Calculated properties

crystal; symmetry; system; theory; remark; result
amorphous In-Zn-O with In:Zn = 2:1; -; "O atom (bonded to 3 In and 1 Zn; 3.91 Å from the defect) at an O vacancy (charge 0; the missing O was bonded to 4 In; nearest metals In at 1.4 Å, In at 2.0 Å, In at 2.4 Å, In at 2.8 Å and Zn at 3.7 Å)"; DFT (r2SCAN); "not checked against measurements; a learned potential made the glass; with the core hole its sign may differ"; "initial-state O 1s binding-energy shift (relative to its element's mean in the defect-free film) -0.39 eV; initial-state O 1s binding-energy shift (relative to the same atom without the defect) 0.11 eV"
SiC; P6_3mc; Cr_Si at an a-type edge threading dislocation, 4H polytype, b = 1/3⟨11-20⟩, line direction [0001], slip plane (1-100), lowest-energy core found, defect spacing 10.1 Å along the line; DFT (r2SCAN); -; "distance from Cr to its nearest atom (in the bulk, charge 0) 1.95 Å; Löwdin charge of Cr (in the bulk, charge 0) 1.12 e; Hirshfeld moment of Cr (in the bulk, charge 0) 1.94 μB; relaxation volume (in the bulk, charge 0) 3.0 Å³"
Cu; Fm-3m; substitutional Mg-Mg pair on Cu sites, separated by 2.71 Å, their lattice sites by 2.53 Å, 4 host atoms adjacent to both, 108-site supercell; RPBE on rescaled r2SCAN geometries; the same calculation in r2SCAN missed its lab check on indium's pairs in Cu and Ag; binding energy (positive if they attract) -0.150 eV
a single Mo adatom on two layers of pseudomorphic Mo on Ru(0001); -; -; r2SCAN+rVV10; "not checked against measurements; the search for paths was incomplete; a lower route may have been missed; the adatom is partly embedded, or the surface buckles under it; probably depends on the cell's size; the added element's arrangement is assumed"; hopping diffusion barrier in the easiest direction 0.430 eV
1,1,2,3,4,4-hexafluorobuta-1,3-diene on clean aluminum (111); -; intact molecule, surface coverage 0.91 nm^-2; r2SCAN+rVV10; "this method missed its lab check; at best metastable, as a reacted form is lower in r2SCAN+rVV10"; adsorption energy (negative if bound) -1.12 eV
the gas-phase ligand exchange TaH2Cl3 + AlH3 → TaH3Cl2 + AlH2Cl; -; -; collision-limit rate theory on PW6B95-D3(BJ)//ωB97X-D3(BJ); "not checked against measurements; no saddle was found, and the real rate may be far lower; the pair may be trapped as a complex"; "log10 of an upper bound on the rate constant in cm³ molecule⁻¹ s⁻¹ (100 °C, high-pressure limit) -9.4; log10 of an upper bound on the rate constant in cm³ molecule⁻¹ s⁻¹ (200 °C, high-pressure limit) -9.3; log10 of an upper bound on the rate constant in cm³ molecule⁻¹ s⁻¹ (300 °C, high-pressure limit) -9.3; log10 of an upper bound on the rate constant in cm³ molecule⁻¹ s⁻¹ (400 °C, high-pressure limit) -9.3"
F-43m GaSb host with indium incorporated at 3.12% of the gallium lattice positions (5.5×10²⁰ cm⁻³); -; neutral dopants in a periodic supercell, lattice constants fixed at the undoped r2SCAN+rVV10 values, without SOC; TASK on r2SCAN geometries; not checked against measurements; "band velocity relative to the undoped band's (corrected for the array's band folding, conduction band, at the level that one electron per dopant would reach) 1; spectral weight kept by the unfolded band (conduction band, at the level that one electron per dopant would reach) 98 %; share of the band on In (conduction band, at the level that one electron per dopant would reach) 0.7 %; share of the band on the replaced atom before doping (conduction band, at the level that one electron per dopant would reach) 1.5 %"
the reaction MoH2Cp2* → MoH2(Cp)* + (Cp)* on Mo(110); -; -; r2SCAN+rVV10//rev-vdW-DF2; "this method puts whole depositions too far uphill; an adsorbate's ring lies on the surface, and has nearly left its metal"; reaction energy (each species adsorbed separately) -0.38 eV
reaction Al(hfac)I* → Al(hfac)* + I* on Al/Cu-terminated η2-CuAl(001) (axes b < c < a); -; hfac: hexafluoroacetylacetonate; harmonic transition-state theory on optB88-vdW//rev-vdW-DF2; the same calculation in rev-vdW-DF2 missed its lab check on barriers; "log10 of the forward rate constant in s⁻¹ (200 °C) 8.1; log10 of the forward rate constant in s⁻¹ (300 °C) 8.9; log10 of the forward rate constant in s⁻¹ (400 °C) 9.4; log10 of the backward rate constant in s⁻¹ (300 °C, per site at unit coverages) 10.9"
Rh(acac)(CO)2 adsorbed on Rh(111) precovered with 11.4 Al per nm²; -; 1.57 nm² cell, acac: acetylacetonate; r2SCAN+rVV10//rev-vdW-DF2; "the same calculation in rev-vdW-DF2 missed its lab check on clean surfaces; the surface itself rearranges; a bond is so stretched that an adsorbate may be little more than its pieces; it may split as it lands; the layer has a lower arrangement that the search missed; the search may have missed a lower arrangement of the layer; the slab's lower magnetic state isn't used; it binds differently on the clean surface"; change in adsorption energy from the clean surface (positive if weaker) -0.70 eV
zincblende GaAs; F-43m; (Ga_As + Ga_As) complex, charge +1, spin 1/2, about Cs symmetry, nucleus: Ga with 4 Ga at 2.56 to 2.91 Å, part of the defect and with the most spin; r2SCAN on HSE06 geometries; the ground state is unsure; net spin on the atom (in its Voronoi cell) 0.219 electrons
SiMe3(NHSiMe3) adsorbed on GaN(0001), with NH2 on three in four of the top Ga atoms and NH3 on the rest; -; intact molecule, surface coverage 0.95 nm^-2; rev-vdW-DF2//r2SCAN+rVV10; "not checked against measurements; the slab has an unscreened polarization field"; adsorption energy (negative if bound) -0.52 eV
amorphous Ga-Zn-O with Ga:Zn = 1:1; -; "O atom (bonded to 1 Ga and 2 Zn; 3.80 Å from the defect) at interstitial H (charge +1; as a hydroxyl; nearest metals Zn at 2.4 Å, Zn at 2.4 Å, Zn at 2.6 Å, Ga at 2.7 Å and Zn at 2.7 Å)"; LAK on r2SCAN geometries; "such values missed their lab check; a learned potential made the glass; includes a lasting rearrangement of the glass"; quadrupole coupling C_Q of ¹⁷O 4.47 MHz
gaseous GaMe3; -; name: trimethylgallium (TMGa); G0W0@ωB97X-D3(BJ)//ωB97X-D3(BJ); -; binding energy of occupied level 1 (counted from the highest, with levels of like energy grouped) 9.8 eV
single Pd adatom on monolayer WSe2; -; -; transition-state theory on rev-vdW-DF2 with r2SCAN+rVV10's prefactor; the same calculation in r2SCAN+rVV10 missed its lab check on barriers; "rate per path of hopping in the easiest direction (25 °C) 5.1e+07 s⁻¹; rate per path of hopping in the easiest direction (100 °C) 5.1e+08 s⁻¹; rate per path of hopping in the easiest direction (250 °C) 7e+09 s⁻¹; rate per path of hopping in the easiest direction (400 °C) 3e+10 s⁻¹"
initially clean monoclinic WO3(001) with 3.7 HF per nm² adsorbed; -; reaction HF(g) → HF(surface, split or whole), surface unit cell of 1.08 nm²; RPBE//r2SCAN+rVV10; not checked against measurements; "mean reaction energy (from zero up to this coverage) -0.18 eV; mean reaction energy (from 2.8 per nm² up to this coverage) -0.24 eV"